DFT results

Within r²SCAN, the (100) surface of CaMnSb2 (P4/nmm) (10.7 Å film) (remark: not the ground state) is found to have a magnetic moment per atom of 0.89 μB/atom.

Zr$_{6}$HfSc (Amm2) was studied in PBEsol, where its N(E) within ~0.4 eV of E$_{F}$ equals 1.004 states/eV per atom.

Within HSE06, the (11-20) surface of Ni2CuAl4 (R3m) (5.5 Å film) is found to have a computed band gap E$_{g}$ of 0.00 eV.

A neutral vacancy on the Al sublattice (site 3 of 3) in Al$_{6}$Ga$_{2}$Sr (P4/mmm) (36-atom supercell, referenced to the pure elements) was studied in rMS-RPBEl (remark: doubtful: it includes the strain energy of another functional's geometry), where its formation energy E$_{f}$ equals 0.82 eV.

CaPS3 (C2/m) was studied in LDA, where its volume equals 22.7 Å3/atom.

Pd substituting for Ta in LaTaO4 (Cmc21) (12.5% Pd) was studied in r²SCAN (remark: doubtful: the cells may be in different spin or electronic states, so their differences needn't come from the stated change), where its computed maximum bandgap in the neighbourhood of the Fermi energy equals 1.570 eV and its computed HOMO-LUMO energy gap ΔE$_{HL}$ equals 0.659 eV.

Within BEEF-vdW, NdKS$_{2}$ (R$\bar{3}$m) is found to have a computed band gap E$_{g}$ of 0.00 eV.

Within PBEsol, Ti substituting for Sc in Sc2In2GaN5 (Immm) (1 in 6) (remark: doubtful: the moment doesn't fit the electron count, so bands are partly filled on this k-mesh) is found to have a net spin magnetic moment per cell of 0.500 μB and a highest spin magnetic moment among all atomic sites of 0.180 μB.

Within HSE06, Ga replacing Zn (8-fold site) in AlZn$_{3}$Ag$_{4}$Ca$_{2}$ (C222) (site fraction 1/9) is found to have a substitution energy of -0.26 eV.

A neutral Mg-on-Au antisite (site 1 of 2) in Au$_{6}$NiMg (P4/mmm) (calculated in a cell of 32 atoms) was studied in r²SCAN, where its average nearest-neighbor outward relaxation at the defect site equals -0.013 Å and its largest displacement magnitude among host-lattice atoms equals 0.107 Å.

Within HSE06, Cr substituting for Co in TaCo2 (Fd-3m) (1 in 16) (remark: doubtful) is found to have a net spin magnetic moment per cell of 33.15 μB and a highest spin magnetic moment among all atomic sites of 2.231 μB.

Within r²SCAN, In replacing Ge (site 6 of 9) in ordered Ge$_{0.5625}$Si$_{0.4375}$ (P3m1) (site fraction 1/27) is found to have a substitution energy of 0.92 eV.

A film, in (001) orientation, of Nb$_{3}$Ti$_{3}$Zr (~15 Å thick, indexed on the ordered crystal's axes) was studied in HSE12s, where its N(E) within ~0.2 eV of E$_{F}$ equals 1.109 states/eV per atom.

Within r²SCAN, the MnWTa$_{2}$(110) surface (Fm$\bar{3}$m) (4.4 Å thick film) is found to have a specific surface energy of 2.99 J/m2.

Pb replacing Nb in rock-salt niobium carbide (site fraction 1/16) was studied in PBEsol, where its N(E) within ~0.4 eV of E$_{F}$ equals 0.370 states/eV per atom.

A neutral vacancy on the In sublattice in In$_{2}$CoSc$_{3}$ (P4/mmm) (24-atom supercell, referenced to the pure elements) was studied in PBEsol, where its formation energy E$_{f}$ equals 2.21 eV.